First-principles data

Crystal, Space group, System, Theory, Result
PdIn₆Ga₂O₈, Fm-3m, electron carriers, HSE06 + SOC, (PF/τ)_max (300 K) 1.8 ×10¹⁰ W/(m K² s); (PF/τ)_max (600 K) 8.1 ×10¹⁰ W/(m K² s); (PF/τ)_max (900 K) 19 ×10¹⁰ W/(m K² s)
SrIn₂SnO₆, R-3, 300 K, r2SCAN, size of cubic forces relative to harmonic forces in per cent for classical thermal motion 16; four-phonon percentage of the total scattering rate of heat-carrying phonons 4; tunnelling contribution as a percentage of thermal conductivity 2